Calculated properties

r²SCAN+rVV10 gives bis(ethylcyclopentadienyl)ruthenium adsorbed on a full inhibitor layer of trimethoxy(propyl)silane (bound by Si(nPr)(OMe)3 → SiC5H13O2* + CH2O* + ½ H2; 2.0 per nm²), less one molecule per cell, on bare W(110) slab (1.48 nm² of surface per supercell) (remark: the reference layer relaxed to a lower form) a minimum C(molecule)–W(surface) distance of 2.20 Å, a minimum Ru(molecule)–W(surface) distance of 2.44 Å, a vertical distance of the precursor's Ru above the undisturbed layer's highest heavy atom of -3.3 Å and a q_Bader of the adsorbed molecule of -1.52 e.